Calculated properties

LAK on r2SCAN geometries run on low-density a-InGaZnO4 model with ρ = 5.53 g·cm⁻³, O atom (bonded to 2 Ga and 1 Zn; 2.67 Å from the defect) at an O vacancy (charge +2; the missing O was bonded to 2 In and 1 Zn; nearest metals Zn at 2.8 Å, In at 2.9 Å, Zn at 3.2 Å, In at 3.3 Å and Ga at 3.6 Å) (remark: such values missed their lab check; a learned potential made the glass) finished: C_Q(¹⁷O) = 4.62 MHz